Relaxed structures from a DFT study of Pt on Zn's site in Zn4SeS3 (P-43m)

They can include metastable forms and reference structures, such as a clean host or a free molecule. Learned potentials proposed many of the starting structures, and made any amorphous part.

A periodic cell (PtS18Se6Zn23, charge +2), relaxed in r2SCAN with forces of up to 0.12 eV/Å left:
48
Lattice="-5.4591 -5.4591 5.4591 -5.4591 5.4591 5.4591 -5.4591 0 -10.9182" pbc="T T T"
Zn -6.873 -1.381 -9.458
Zn -7.021 1.318 -6.71
S -8.041 -2.865 -5.555
Se -5.463 -0.015 -5.451
Se -10.857 -5.33 -5.366
Se -10.907 -0.058 -5.448
S -8.247 2.756 -5.405
Pt -9.526 -3.782 -4.028
Zn -6.808 -1.44 -4.029
Zn -9.516 1.348 -4.05
S -10.868 2.75 -2.774
S -8.187 -0.068 -2.745
S -2.703 -0.004 -2.713
S -5.499 2.744 -2.747
S -11.069 -2.844 -2.604
Zn -12.186 1.314 -1.544
Zn -6.803 -3.993 -1.386
Zn -9.478 -1.454 -1.389
Zn -14.946 -1.365 -1.387
Zn -4.039 -1.382 -1.377
Zn -6.867 1.38 -1.413
Zn -9.531 4.095 -1.42
S -8.178 2.768 -0.053
S -8.185 -2.76 0.011
Se -10.875 -0.021 -0.036
Se -5.467 0.004 0.002
Zn -9.525 -4.06 1.426
Zn -12.295 -1.382 1.352
Zn -6.857 -1.397 1.395
Zn -9.467 1.403 1.371
Zn -4.104 1.396 1.435
Zn -6.849 4.058 1.391
S -13.692 0.135 2.63
S -5.459 -2.757 2.715
S -8.173 0.002 2.725
S -10.858 2.722 2.724
S -2.77 -0.029 2.768
S -5.463 2.772 2.783
Zn -6.909 -3.991 4.033
Zn -9.531 -1.393 4.026
Zn -4.092 -1.463 4.057
Zn -6.851 1.383 4.075
Se -10.926 -0.005 5.431
S -8.237 -2.747 5.462
S -8.138 2.764 5.472
Zn -6.916 -1.418 6.807
Zn -9.512 1.411 6.82
S -8.19 -0.015 8.158

A periodic cell (PtS18Se6Zn23, charge +2, atomic moments summing to 1.5 μB), relaxed in r2SCAN:
48
Lattice="-5.4591 -5.4591 5.4591 -5.4591 5.4591 5.4591 -5.4591 0 -10.9182" pbc="T T T"
Zn -6.881 -1.39 -9.465
Zn -6.947 1.328 -6.776
S -8.159 -2.787 -5.522
Se -10.91 -0.025 -5.45
Se -10.898 -5.362 -5.446
Se -5.467 -0.02 -5.446
S -8.202 2.751 -5.444
Zn -9.506 1.373 -4.061
Pt -9.495 -3.977 -4.045
Zn -6.832 -1.421 -4.014
S -10.891 2.75 -2.756
S -10.973 -2.793 -2.706
S -8.194 -0.038 -2.734
S -2.715 -0.004 -2.72
S -5.477 2.731 -2.723
Zn -12.231 1.336 -1.496
Zn -6.796 -4.007 -1.353
Zn -14.93 -1.396 -1.424
Zn -9.473 -1.421 -1.368
Zn -4.056 -1.381 -1.386
Zn -6.866 1.389 -1.397
Zn -9.534 4.037 -1.363
S -8.191 -2.754 0.017
Se -10.907 -0.018 -0.016
Se -5.47 0.001 0
S -8.177 2.739 -0.006
Zn -9.528 -4.06 1.429
Zn -12.285 -1.416 1.384
Zn -6.869 -1.38 1.395
Zn -9.485 1.39 1.39
Zn -4.102 1.414 1.398
Zn -6.849 4.065 1.399
S -5.461 -2.739 2.698
S -8.18 0.005 2.734
S -2.756 0.002 2.735
S -10.885 2.719 2.725
S -13.631 0.029 2.751
S -5.461 2.758 2.769
Zn -6.915 -3.984 4
Zn -9.529 -1.381 4.039
Zn -4.118 -1.4 4.01
Zn -6.857 1.393 4.069
S -8.222 -2.737 5.449
Se -10.908 -0.002 5.461
S -8.145 2.769 5.461
Zn -6.906 -1.407 6.8
Zn -9.505 1.424 6.824
S -8.18 -0.002 8.163

A periodic cell (PtS18Se6Zn23, charge +4), relaxed in r2SCAN:
48
Lattice="-5.4591 -5.4591 5.4591 -5.4591 5.4591 5.4591 -5.4591 0 -10.9182" pbc="T T T"
Zn -6.927 -1.453 -9.438
Zn -6.949 1.308 -6.794
Se -5.464 -0.016 -5.453
S -8.212 2.72 -5.457
Se -10.881 -5.392 -5.383
S -8.22 -2.784 -5.415
Se -10.922 -0.015 -5.443
Pt -9.481 -4.043 -3.994
Zn -6.838 -1.389 -3.973
Zn -9.528 1.373 -4.042
S -10.912 -2.785 -2.772
S -8.19 -0.005 -2.724
S -2.714 -0.012 -2.691
S -10.928 2.726 -2.724
S -5.475 2.709 -2.71
Zn -12.276 1.315 -1.466
Zn -14.926 -1.447 -1.444
Zn -9.431 -1.389 -1.361
Zn -4.062 -1.385 -1.373
Zn -6.857 1.394 -1.372
Zn -6.796 -3.968 -1.344
Zn -9.569 3.978 -1.334
S -8.211 -2.764 0.021
Se -10.918 -0.017 -0.005
Se -5.479 -0.014 0.018
S -8.179 2.731 0.005
Zn -12.243 -1.509 1.333
Zn -9.519 -4.08 1.45
Zn -6.883 -1.399 1.411
Zn -9.485 1.391 1.411
Zn -4.122 1.404 1.425
Zn -6.874 4.065 1.413
S -5.47 -2.759 2.719
S -13.663 0.012 2.702
S -8.192 -0.012 2.741
S -2.763 -0.017 2.734
S -10.891 2.725 2.725
S -5.488 2.753 2.769
Zn -6.947 -3.961 4.01
Zn -9.537 -1.388 4.037
Zn -4.162 -1.384 4.009
Zn -6.889 1.396 4.056
S -8.247 -2.751 5.473
Se -10.942 -0.014 5.45
S -8.17 2.743 5.464
Zn -6.956 -1.363 6.767
Zn -9.536 1.413 6.823
S -8.218 -0.005 8.176

A periodic cell (PtS18Se6Zn23, atomic moments summing to 1.6 μB), relaxed in r2SCAN with forces of up to 0.18 eV/Å left:
48
Lattice="-5.4591 -5.4591 5.4591 -5.4591 5.4591 5.4591 -5.4591 0 -10.9182" pbc="T T T"
Zn -6.838 -1.371 -9.519
Zn -6.954 1.355 -6.773
S -8.043 -2.751 -5.601
Se -10.903 -0.051 -5.451
Se -5.45 -0.003 -5.453
Se -10.883 -5.395 -5.424
S -8.223 2.744 -5.421
Zn -6.836 -1.432 -4.078
Zn -9.508 1.366 -4.056
Pt -9.501 -3.74 -4.034
S -10.877 2.739 -2.768
S -8.188 -0.052 -2.738
S -2.723 -0.011 -2.727
S -5.479 2.727 -2.735
S -11.063 -2.738 -2.587
Zn -12.229 1.346 -1.5
Zn -6.862 -4.065 -1.403
Zn -14.983 -1.372 -1.378
Zn -9.527 -1.43 -1.384
Zn -4.054 -1.409 -1.397
Zn -6.873 1.378 -1.408
Zn -9.509 4.088 -1.42
S -8.182 -2.741 0.006
Se -10.903 -0.004 0.003
Se -5.459 -0.004 -0.002
S -8.188 2.734 -0.015
Zn -9.518 -4.056 1.406
Zn -12.334 -1.367 1.406
Zn -6.856 -1.405 1.399
Zn -9.507 1.398 1.4
Zn -4.069 1.408 1.403
Zn -6.852 4.049 1.395
S -5.463 -2.745 2.719
S -8.18 -0.007 2.734
S -2.745 -0.007 2.722
S -13.677 0.056 2.696
S -10.907 2.717 2.734
S -5.46 2.735 2.751
Zn -4.047 -1.435 4.037
Zn -6.861 -4.061 4.057
Zn -9.525 -1.411 4.053
Zn -6.844 1.379 4.078
S -8.198 -2.74 5.452
Se -10.916 -0.007 5.451
S -8.166 2.736 5.465
Zn -9.514 1.401 6.85
Zn -6.879 -1.427 6.865
S -8.198 -0.012 8.171

A periodic cell (PtS18Se6Zn23, charge -2), relaxed in r2SCAN with forces of up to 0.11 eV/Å left:
48
Lattice="-5.4591 -5.4591 5.4591 -5.4591 5.4591 5.4591 -5.4591 0 -10.9182" pbc="T T T"
Zn -6.856 1.401 -6.865
S -8.153 -2.682 -5.594
S -8.216 2.714 -5.476
Se -10.858 -5.372 -5.386
Se -5.519 -0.035 -5.417
Zn -9.53 1.414 -4.066
Zn -4.073 1.356 -4.081
Zn -6.998 -1.533 -3.989
Zn -12.338 -1.415 -4.033
Pt -8.962 -3.656 -3.59
S -11.001 -2.697 -2.692
S -8.204 0.04 -2.715
S -2.712 0.004 -2.733
S -10.943 2.707 -2.749
S -5.437 2.7 -2.731
Zn -7.1 -3.913 -1.636
Zn -9.531 -1.452 -1.46
Zn -4.021 -1.38 -1.385
Zn -12.344 1.385 -1.416
Zn -6.867 1.415 -1.402
Zn -9.579 4.022 -1.353
S -8.217 -2.704 0.048
Se -10.932 -0.009 -0.004
Se -5.465 0.003 0.01
S -8.194 2.694 0.043
Zn -1.35 -1.346 1.346
Zn -12.326 -1.43 1.385
Zn -6.882 -1.397 1.418
Zn -9.546 1.372 1.414
Zn -4.057 1.425 1.401
Zn -6.842 4.087 1.366
S -5.486 -2.718 2.724
S -2.739 0.016 2.69
S -5.472 2.744 2.725
S -10.851 2.762 2.749
S -13.628 -0.214 2.8
S -8.2 0.001 2.76
Zn -4.045 -1.388 4.029
Zn -6.822 -4.108 4.108
Zn -9.577 -1.376 4.092
Zn -6.855 1.409 4.07
Zn -4.13 4.114 4.119
S -8.214 -2.719 5.436
Se -11 0.083 5.393
Se -5.467 -0.016 5.457
S -8.189 2.728 5.475
Zn -9.57 1.386 6.845
S -8.239 -0.004 8.169

A periodic cell (PtS18Se6Zn23, charge -3, atomic moments summing to 0.6 μB), relaxed in r2SCAN with forces of up to 0.12 eV/Å left:
48
Lattice="-5.4591 -5.4591 5.4591 -5.4591 5.4591 5.4591 -5.4591 0 -10.9182" pbc="T T T"
Zn -6.804 -1.339 -9.564
Zn -6.897 1.331 -6.836
S -8.139 -2.732 -5.676
S -8.232 2.714 -5.508
Se -10.847 -5.376 -5.381
Se -5.541 -0.086 -5.384
Se -10.912 -0.03 -5.441
Zn -4.089 1.335 -4.074
Zn -9.517 1.463 -4.056
Zn -7.076 -1.607 -3.864
Pt -8.897 -3.325 -3.429
S -10.956 2.714 -2.751
S -11.159 -2.741 -2.703
S -2.707 0.005 -2.703
S -8.165 0.181 -2.697
Zn -7.154 -3.848 -1.671
Zn -9.368 -1.595 -1.622
Zn -3.997 -1.392 -1.363
Zn -12.312 1.333 -1.438
Zn -6.858 1.518 -1.392
Zn -9.559 4.029 -1.375
Se -10.87 -0.085 -0.071
Se -5.481 0.007 -0.004
S -8.198 2.723 0.073
S -8.193 -2.713 0.152
Zn -12.329 -1.434 1.361
Zn -9.555 1.34 1.379
Zn -4.069 1.417 1.385
Zn -6.848 4.104 1.381
Zn -6.868 -1.387 1.457
S -10.87 -2.731 2.716
S -5.486 -2.739 2.729
S -13.668 -0.223 2.727
S -2.78 -0.01 2.678
S -5.477 2.74 2.72
S -8.178 0.021 2.772
S -10.764 2.735 2.771
Zn -4.05 -1.429 4.027
Zn -6.812 -4.114 4.12
Zn -9.576 -1.35 4.071
Zn -6.835 1.405 4.098
Zn -4.138 4.111 4.105
S -8.242 -2.724 5.405
Se -11.021 0.081 5.376
S -8.171 2.721 5.5
Zn -9.585 1.376 6.83
Zn -6.935 -1.424 6.864
S -8.268 -0.01 8.146

A periodic cell (PtS18Se6Zn23, charge -1, atomic moments summing to 0.8 μB), relaxed in r2SCAN with forces of up to 0.24 eV/Å left:
48
Lattice="-5.4591 -5.4591 5.4591 -5.4591 5.4591 5.4591 -5.4591 0 -10.9182" pbc="T T T"
Zn -6.793 -1.337 -9.513
Zn -6.932 1.333 -6.77
S -8.04 -2.706 -5.666
Se -10.844 -5.356 -5.393
Se -5.446 -0.04 -5.439
S -8.209 2.727 -5.419
Pt -9.657 -3.429 -4.199
Zn -6.868 -1.475 -4.073
Zn -9.508 1.373 -4.059
S -10.867 2.73 -2.757
S -8.197 -0.059 -2.733
S -2.72 -0.025 -2.726
S -5.444 2.69 -2.723
S -11.127 -2.703 -2.589
Zn -12.219 1.338 -1.478
Zn -9.55 -1.47 -1.405
Zn -4.06 -1.415 -1.396
Zn -6.872 1.362 -1.414
Zn -9.453 4.067 -1.408
Zn -14.965 -1.34 -1.34
S -8.181 -2.761 -0.005
Se -10.902 -0.033 0.019
Se -5.463 -0.008 0.006
S -8.166 2.698 0.014
Zn -9.511 -4.082 1.394
Zn -6.878 -1.416 1.388
Zn -9.519 1.389 1.398
Zn -4.065 1.417 1.409
Zn -6.841 4.047 1.396
Zn -12.333 -1.399 1.46
S -5.482 -2.742 2.711
S -13.642 -0.041 2.733
S -8.186 -0.006 2.735
S -2.75 0.003 2.712
S -10.912 2.698 2.749
S -5.443 2.755 2.762
Zn -4.068 -1.426 4.037
Zn -12.35 1.316 4.03
Zn -6.835 -4.1 4.078
Zn -9.526 -1.414 4.059
Zn -6.844 1.401 4.068
S -8.204 -2.748 5.441
Se -10.896 -0.004 5.469
Se -5.458 -0.012 5.453
S -8.15 2.756 5.469
Zn -6.879 -1.42 6.846
Zn -9.504 1.424 6.859
S -8.197 0.006 8.169

A periodic cell (PtS18Se6Zn23, charge +1, atomic moments summing to 0.8 μB), relaxed in r2SCAN with forces of up to 0.15 eV/Å left:
48
Lattice="-5.4591 -5.4591 5.4591 -5.4591 5.4591 5.4591 -5.4591 0 -10.9182" pbc="T T T"
Zn -6.838 -1.349 -9.481
Zn -7.017 1.327 -6.712
S -8.043 -2.855 -5.607
Se -10.881 -5.311 -5.421
Se -10.903 -0.073 -5.438
Se -5.479 -0.022 -5.439
S -8.244 2.769 -5.399
Pt -9.543 -3.725 -4.074
Zn -6.83 -1.476 -4.056
Zn -9.51 1.35 -4.053
S -10.851 2.765 -2.778
S -8.19 -0.08 -2.748
S -2.721 -0.004 -2.729
S -5.502 2.743 -2.74
S -11.08 -2.839 -2.592
Zn -12.168 1.319 -1.552
Zn -6.817 -4.037 -1.371
Zn -9.504 -1.473 -1.394
Zn -14.959 -1.351 -1.384
Zn -4.044 -1.395 -1.388
Zn -6.873 1.372 -1.416
Zn -9.505 4.117 -1.413
S -8.186 -2.756 0.018
Se -10.879 -0.027 -0.025
Se -5.461 0.003 -0.001
S -8.179 2.753 -0.038
Zn -9.541 -4.057 1.42
Zn -6.86 -1.391 1.394
Zn -12.33 -1.344 1.401
Zn -9.477 1.397 1.377
Zn -4.093 1.411 1.421
Zn -6.849 4.053 1.395
S -5.459 -2.746 2.7
S -8.175 0.003 2.735
S -13.676 0.131 2.693
S -10.877 2.707 2.733
S -2.769 -0.02 2.753
S -5.461 2.759 2.783
Zn -6.902 -4.009 4.018
Zn -4.073 -1.469 4.05
Zn -9.537 -1.394 4.037
Zn -6.84 1.374 4.091
S -8.23 -2.743 5.446
Se -10.906 -0.004 5.461
S -8.131 2.768 5.472
Zn -6.897 -1.459 6.84
Zn -9.491 1.413 6.832
S -8.174 -0.019 8.158

A periodic cell (PtS18Se6Zn23, charge +1, atomic moments summing to 2.3 μB), relaxed in r2SCAN with forces of up to 0.15 eV/Å left:
48
Lattice="-5.4591 -5.4591 5.4591 -5.4591 5.4591 5.4591 -5.4591 0 -10.9182" pbc="T T T"
Zn -6.889 1.37 -6.836
S -8.158 -2.699 -5.489
Se -10.918 0.006 -5.455
Se -5.45 0 -5.468
S -8.187 2.733 -5.462
Zn -9.509 1.393 -4.061
Pt -9.484 -4.022 -4.035
Zn -6.828 -1.378 -4.031
S -10.941 -2.704 -2.709
S -8.183 0.001 -2.732
S -2.721 -0.002 -2.722
S -10.913 2.733 -2.74
S -5.454 2.725 -2.727
Zn -6.827 -4.039 -1.373
Zn -9.482 -1.381 -1.379
Zn -4.062 -1.392 -1.395
Zn -12.288 1.372 -1.437
Zn -6.854 1.402 -1.397
Zn -9.534 4.025 -1.375
S -8.186 -2.736 0.001
Se -10.923 -0.005 -0.001
Se -5.462 0.002 0.001
S -8.182 2.727 0.003
Zn -9.51 -4.059 1.406
Zn -12.293 -1.432 1.384
Zn -6.859 -1.395 1.397
Zn -1.425 -1.421 1.419
Zn -9.511 1.395 1.402
Zn -4.074 1.403 1.398
Zn -6.856 4.061 1.401
S -5.459 -2.737 2.721
S -8.185 -0.001 2.727
S -2.733 -0.003 2.725
S -10.91 2.725 2.729
S -5.464 2.732 2.737
S -13.629 -0.018 2.751
Zn -6.878 -4.028 4.041
Zn -4.104 -1.376 4.029
Zn -4.039 4.038 4.038
Zn -9.514 -1.395 4.052
Zn -6.866 1.4 4.059
S -8.198 -2.736 5.458
Se -10.913 -0.009 5.458
S -8.188 2.733 5.456
Se -5.465 5.45 5.452
Zn -6.893 -1.377 6.821
Zn -9.522 1.402 6.849
S -8.194 -0.002 8.187

A periodic cell (PtS18Se6Zn23, charge +3, atomic moments summing to 0.8 μB), relaxed in r2SCAN with forces of up to 0.11 eV/Å left:
48
Lattice="-5.4591 -5.4591 5.4591 -5.4591 5.4591 5.4591 -5.4591 0 -10.9182" pbc="T T T"
Zn -6.918 -1.426 -9.443
Zn -6.981 1.302 -6.754
S -8.142 -2.825 -5.458
Se -5.46 -0.023 -5.458
Se -10.884 -5.377 -5.379
Se -10.925 -0.032 -5.427
S -8.226 2.732 -5.438
Pt -9.509 -3.966 -3.997
Zn -6.813 -1.405 -3.992
Zn -9.521 1.361 -4.041
S -10.997 -2.797 -2.7
S -8.194 -0.042 -2.732
S -2.717 -0.01 -2.696
S -10.908 2.738 -2.741
S -5.484 2.719 -2.724
Zn -12.238 1.313 -1.488
Zn -6.802 -3.982 -1.368
Zn -14.942 -1.412 -1.417
Zn -9.459 -1.416 -1.365
Zn -4.066 -1.384 -1.369
Zn -6.868 1.382 -1.393
Zn -9.544 4.022 -1.373
S -8.201 -2.766 0.017
Se -10.907 -0.026 -0.016
Se -5.488 -0.01 0.014
S -8.181 2.741 -0.016
Zn -12.26 -1.464 1.343
Zn -9.524 -4.073 1.44
Zn -6.877 -1.401 1.413
Zn -9.485 1.385 1.392
Zn -4.125 1.385 1.428
Zn -6.87 4.057 1.413
S -5.47 -2.764 2.728
S -13.647 0.045 2.668
S -8.192 -0.009 2.74
S -10.876 2.72 2.724
S -2.774 -0.031 2.765
S -5.476 2.755 2.777
Zn -6.942 -3.976 4.027
Zn -9.544 -1.392 4.042
Zn -4.154 -1.415 4.047
Zn -6.872 1.384 4.066
Se -10.947 -0.009 5.446
S -8.255 -2.754 5.475
S -8.161 2.75 5.467
Zn -6.965 -1.379 6.783
Zn -9.535 1.414 6.819
S -8.213 -0.001 8.178

A periodic cell (PtS18Se6Zn23, charge -1, atomic moments summing to 0.8 μB), relaxed in r2SCAN with forces of up to 0.15 eV/Å left:
48
Lattice="-5.4591 -5.4591 5.4591 -5.4591 5.4591 5.4591 -5.4591 0 -10.9182" pbc="T T T"
Zn -6.787 -1.334 -9.509
Zn -6.928 1.329 -6.785
S -8.037 -2.693 -5.658
Se -5.435 -0.047 -5.451
Se -10.824 -5.335 -5.375
S -8.195 2.727 -5.419
Pt -9.746 -3.316 -4.302
Zn -6.843 -1.45 -4.073
Zn -9.507 1.386 -4.057
S -10.865 2.739 -2.75
S -8.194 -0.046 -2.737
S -2.719 -0.015 -2.719
S -5.427 2.682 -2.725
S -11.11 -2.699 -2.593
Zn -12.23 1.342 -1.477
Zn -9.534 -1.448 -1.39
Zn -4.062 -1.406 -1.386
Zn -6.875 1.374 -1.41
Zn -9.439 4.062 -1.421
Zn -14.957 -1.342 -1.332
S -8.168 -2.759 -0.008
Se -10.913 -0.04 0.02
Se -5.466 -0.001 0.01
S -8.167 2.699 0.035
Zn -9.497 -4.082 1.39
Zn -6.878 -1.407 1.399
Zn -9.523 1.392 1.405
Zn -4.054 1.418 1.407
Zn -6.837 4.057 1.404
Zn -12.34 -1.402 1.478
S -5.486 -2.737 2.716
S -13.654 -0.037 2.719
S -8.19 0.004 2.743
S -2.749 -0.002 2.714
S -10.911 2.709 2.755
S -5.434 2.754 2.761
Zn -12.364 1.311 4.01
Zn -6.835 -4.086 4.093
Zn -9.532 -1.405 4.061
Zn -4.079 -1.425 4.057
Zn -6.847 1.419 4.071
S -8.203 -2.74 5.438
Se -10.899 0.016 5.471
Se -5.465 0.004 5.454
S -8.158 2.759 5.479
Zn -6.868 -1.422 6.844
Zn -9.502 1.427 6.872
S -8.192 0.005 8.177

A periodic cell (PtS18Se6Zn23, charge -2), relaxed in r2SCAN with forces of up to 0.18 eV/Å left:
48
Lattice="-5.4591 -5.4591 5.4591 -5.4591 5.4591 5.4591 -5.4591 0 -10.9182" pbc="T T T"
Zn -6.86 1.402 -6.908
Zn -9.487 -1.433 -6.836
S -8.188 -2.719 -5.468
Se -5.451 0.004 -5.483
S -8.226 2.678 -5.488
Se -10.867 -5.391 -5.362
Zn -6.889 -1.411 -4.112
Zn -9.547 1.396 -4.062
Pt -9.151 -3.905 -3.509
S -11.007 -2.661 -2.692
S -5.451 -2.69 -2.744
S -8.199 0.004 -2.736
S -2.715 -0.028 -2.719
S -10.963 2.68 -2.736
S -5.427 2.657 -2.709
Zn -7.264 -3.825 -1.74
Zn -9.552 -1.421 -1.427
Zn -4.058 -1.413 -1.393
Zn -12.392 1.41 -1.375
Zn -6.882 1.38 -1.392
Zn -9.556 3.967 -1.375
Se -10.953 -0.002 0.011
Se -5.469 -0.016 0.021
S -8.225 -2.676 0.071
S -8.198 2.661 0.058
Zn -9.499 -4.104 1.406
Zn -12.291 -1.514 1.36
Zn -9.562 1.363 1.438
Zn -4.058 1.409 1.406
Zn -6.831 4.078 1.354
Zn -6.865 -1.406 1.455
S -2.748 -0.016 2.706
S -5.474 2.73 2.727
S -5.479 -2.741 2.754
S -13.561 -0.327 2.807
S -8.212 -0.012 2.77
Zn -6.831 -4.119 4.124
Zn -9.599 -1.373 4.112
Zn -6.869 1.403 4.065
Zn -4.139 4.102 4.126
Se -5.483 -0.021 5.45
Se -11.031 0.092 5.38
S -8.22 -2.719 5.451
S -8.203 2.717 5.471
Zn -9.592 1.365 6.833
Zn -6.82 4.082 6.817
Zn -6.903 -1.386 6.895
S -8.264 0.008 8.194

A periodic cell (PtS18Se6Zn23, charge -2), relaxed in r2SCAN with forces of up to 0.13 eV/Å left:
48
Lattice="-5.4591 -5.4591 5.4591 -5.4591 5.4591 5.4591 -5.4591 0 -10.9182" pbc="T T T"
Zn -6.835 1.396 -6.882
S -8.156 -2.657 -5.683
S -8.218 2.712 -5.501
Se -10.855 -5.373 -5.404
Se -5.551 -0.061 -5.404
Zn -4.09 1.346 -4.102
Zn -9.531 1.409 -4.095
Zn -12.327 -1.438 -4.042
Zn -7.074 -1.603 -3.947
Pt -8.896 -3.657 -3.697
S -10.939 2.703 -2.778
S -5.447 2.701 -2.751
S -10.965 -2.717 -2.717
S -8.224 0.044 -2.708
S -2.716 0.006 -2.747
Zn -7.098 -3.924 -1.64
Zn -12.35 1.379 -1.465
Zn -9.579 -1.416 -1.44
Zn -4.022 -1.38 -1.396
Zn -6.869 1.42 -1.411
Zn -9.607 4.026 -1.356
S -8.242 -2.704 0.02
Se -10.962 0.009 0.002
Se -5.475 -0.003 -0.01
S -8.202 2.7 0.025
Zn -1.349 -1.343 1.335
Zn -12.353 -1.433 1.382
Zn -6.89 -1.411 1.392
Zn -9.55 1.386 1.401
Zn -4.069 1.433 1.367
Zn -6.849 4.083 1.355
S -5.49 -2.729 2.688
S -8.205 -0.004 2.731
S -2.741 0.036 2.659
S -5.478 2.74 2.71
S -13.653 -0.206 2.797
S -10.852 2.756 2.752
Zn -4.074 -1.364 3.973
Zn -6.82 -4.106 4.086
Zn -9.579 -1.38 4.066
Zn -6.868 1.407 4.053
Zn -4.128 4.113 4.099
S -8.213 -2.716 5.414
Se -5.478 -0.019 5.435
Se -11.002 0.069 5.378
S -8.185 2.732 5.463
Zn -9.563 1.379 6.816
S -8.238 -0.019 8.137

A periodic cell (PtS18Se6Zn23, charge -2), relaxed in r2SCAN with forces of up to 0.11 eV/Å left:
48
Lattice="-5.4591 -5.4591 5.4591 -5.4591 5.4591 5.4591 -5.4591 0 -10.9182" pbc="T T T"
Zn -6.886 1.375 -6.827
S -8.13 -2.704 -5.608
S -8.229 2.725 -5.458
Se -10.859 -5.372 -5.383
Se -5.513 -0.048 -5.414
Zn -9.533 1.415 -4.058
Zn -4.085 1.358 -4.077
Zn -7.011 -1.542 -3.977
Pt -9.024 -3.496 -3.558
S -11.084 -2.7 -2.672
S -2.725 -0.001 -2.725
S -8.179 0.067 -2.715
S -10.934 2.719 -2.748
S -5.44 2.715 -2.732
Zn -7.052 -3.973 -1.568
Zn -9.453 -1.535 -1.554
Zn -4.038 -1.402 -1.392
Zn -12.312 1.358 -1.422
Zn -6.864 1.44 -1.391
Zn -9.551 4.057 -1.383
Se -10.887 -0.049 -0.045
Se -5.469 0.001 0.002
S -8.199 2.716 0.04
S -8.2 -2.721 0.059
Zn -12.317 -1.402 1.38
Zn -6.879 -1.394 1.422
Zn -1.35 -1.342 1.35
Zn -9.562 1.367 1.385
Zn -4.06 1.417 1.403
Zn -6.847 4.087 1.378
S -5.492 -2.724 2.731
S -8.203 0.01 2.749
S -2.752 0.005 2.7
S -5.471 2.742 2.727
S -13.641 -0.144 2.753
S -10.87 2.732 2.75
Zn -4.046 -1.411 4.039
Zn -6.827 -4.115 4.113
Zn -9.561 -1.382 4.077
Zn -6.854 1.405 4.071
Zn -4.133 4.116 4.122
S -8.219 -2.723 5.438
Se -10.976 0.06 5.409
Se -5.463 -0.02 5.459
S -8.186 2.729 5.474
Zn -9.565 1.401 6.849
Zn -6.899 -1.399 6.873
S -8.25 0.002 8.168

A periodic cell (PtS18Se6Zn23, charge -2), relaxed in r2SCAN with forces of up to 0.15 eV/Å left:
48
Lattice="-5.4591 -5.4591 5.4591 -5.4591 5.4591 5.4591 -5.4591 0 -10.9182" pbc="T T T"
Zn -6.9 1.269 -6.771
Zn -9.566 4.111 -6.8
S -8.028 -2.69 -5.713
S -8.213 2.71 -5.46
Se -10.83 -5.373 -5.373
Se -5.493 -0.104 -5.377
Zn -9.53 1.412 -4.07
Zn -12.257 4.107 -4.113
Zn -7.081 -1.539 -3.929
Pt -9.3 -3.071 -3.844
S -10.916 2.714 -2.754
S -2.728 -0.021 -2.724
S -8.146 0.148 -2.687
S -11.171 -2.696 -2.568
Zn -9.389 -1.543 -1.626
Zn -4.07 -1.42 -1.408
Zn -12.232 1.277 -1.441
Zn -6.82 1.49 -1.37
Zn -9.505 4.069 -1.413
S -8.171 -2.776 -0.01
Se -10.835 -0.1 -0.038
Se -5.463 -0.004 0.003
S -8.199 2.72 0.049
Zn -9.531 -4.105 1.356
Zn -12.333 -1.391 1.407
Zn -6.883 -1.426 1.38
Zn -9.573 1.368 1.384
Zn -4.051 1.407 1.402
Zn -6.856 4.051 1.404
S -10.867 -2.733 2.707
S -5.496 -2.748 2.707
S -13.66 -0.081 2.715
S -8.181 0 2.723
S -2.759 -0.022 2.691
S -5.454 2.732 2.732
S -10.925 2.689 2.762
Zn -9.503 -1.409 4.046
Zn -4.072 -1.436 4.029
Zn -12.387 1.302 3.994
Zn -6.806 -4.152 4.103
Zn -6.848 1.4 4.066
S -8.197 -2.757 5.424
Se -5.467 -0.023 5.447
Se -10.906 -0.02 5.457
S -8.187 2.733 5.457
Zn -6.883 -1.436 6.85
Zn -9.522 1.407 6.859
S -8.222 -0.016 8.155

A periodic cell (PtS18Se6Zn23, charge -1, atomic moments summing to 0.8 μB), relaxed in r2SCAN with forces of up to 0.24 eV/Å left:
48
Lattice="-5.4591 -5.4591 5.4591 -5.4591 5.4591 5.4591 -5.4591 0 -10.9182" pbc="T T T"
Zn -9.505 -1.459 -6.857
Zn -6.971 1.344 -6.76
S -8.004 -2.72 -5.599
Se -10.898 -5.4 -5.429
Se -10.916 -0.06 -5.438
Se -5.474 -0.012 -5.432
S -8.243 2.754 -5.423
Zn -9.526 1.393 -4.057
Zn -12.343 -1.455 -4.03
Zn -6.885 -1.45 -4.025
Pt -9.348 -3.469 -3.858
S -10.901 2.742 -2.767
S -8.185 0.013 -2.721
S -2.763 -0.011 -2.741
S -11.091 -2.712 -2.525
Zn -12.24 1.335 -1.485
Zn -6.878 -4.076 -1.402
Zn -9.489 -1.455 -1.427
Zn -4.061 -1.413 -1.391
Zn -6.867 1.418 -1.405
Zn -9.529 4.127 -1.449
S -8.181 -2.743 0.026
Se -10.884 -0.008 0
Se -5.471 0.002 -0.003
S -8.209 2.751 -0.023
Zn -1.365 -1.348 1.348
Zn -9.55 -4.051 1.396
Zn -6.862 -1.406 1.407
Zn -12.374 -1.319 1.4
Zn -9.52 1.407 1.395
Zn -4.065 1.404 1.403
Zn -6.878 4.045 1.406
S -10.952 -2.701 2.713
S -5.481 -2.747 2.728
S -8.191 -0.006 2.738
S -2.763 -0.019 2.725
S -13.687 0.099 2.706
S -5.483 2.71 2.736
S -10.905 2.712 2.751
Zn -6.856 -4.129 4.074
Zn -9.538 -1.408 4.063
Zn -6.852 1.37 4.091
Zn -4.142 4.095 4.099
S -8.205 -2.744 5.441
Se -10.925 -0.011 5.474
S -8.184 2.724 5.465
Zn -9.519 1.405 6.865
S -8.216 -0.022 8.177
